Computed values

Task: estimate the HSE06 ΔSCF on r2SCAN geometries result for an O atom (of a hydroxyl; neighbours Zn at 2.04 Å (which has 4 O), In at 2.10 Å (4 O); H at 0.992 Å; 0.99 Å from the defect) at interstitial H (charge -1; as a hydroxyl; nearest metals Zn at 2.6 Å, Ga at 2.7 Å, In at 2.7 Å, Zn at 2.8 Å and Ga at 2.8 Å) in InGaZnO4 with an amorphous structure (remark: a learned potential made the glass; metals trap two of the electrons, and in HSE06 such forms are almost never as stable as charge +1; without the cell's charged background, about 0.2 eV higher per unit of positive charge).
Answer: O 1s binding energy relative to the average for oxygen in the defect-free film 0.80 eV